Crystal & System & Method & Remark & Forward energy barrier [eV] & E_a,rev [eV] \\
\hline
SiO2 on strained Si0.5Ge0.5(001), lattice-matched in-plane to Si & Si dangling bond (backed by two Si and one Ge, a model of the Pb1 centre) near the interface, 1.0 Å into the Si0.5Ge0.5 from interface 1, total charge 0, reaction: Si• + HF → Si-F + H & LC-ωPBE & one path at one site in one model; a route with other bond changes is lower; the released atom ends up bonded, not free; not checked against measurements & 1.96 & 1.63 \\